Crystal & Symmetry & Case & Method & Remark & ⁹¹Zr principal hyperfine coupling constant of smallest magnitude [MHz] & Intermediate-magnitude principal value of the ⁹¹Zr hyperfine tensor [MHz] & ⁹¹Zr principal hyperfine coupling constant of largest magnitude [MHz] \\
\hline
zircon (ZrSiO₄) & - & F dopant on an O site complexed with an O monovacancy, charge -2, spin 1/2, about Cs symmetry, nucleus: Zr with 6 O at 2.11 to 2.33 Å and 1 F at 2.26 Å, 3.38 Å from the atom with the most spin & HSE & hardly checked against measurements for such a metal; much of the isotropic part may be the PAW potential's error; the isotropic part is numerically unsure by about 3 MHz; the orbital term is left out, and may be large; the isotropic part lacks core polarization & 9.89 & 10.9 & 13.0 \\
monoclinic zirconium dioxide & P2₁/c & C dopant on an O site complexed with a Nb dopant on a Zr site, charge 0, spin 1/2, on the O site with 4 Zr at a mean 2.21 Å, about C1 symmetry, nucleus: Zr with 6 O at 2.04 to 2.29 Å and 1 C at 2.38 Å, 2.38 Å from the atom with the most spin & HSE & hardly checked against measurements for such a metal; this charge is never the stable one; the isotropic part is numerically unsure by about 3 MHz; the isotropic part lacks core polarization & -36.9 & -39.4 & -77.4 \\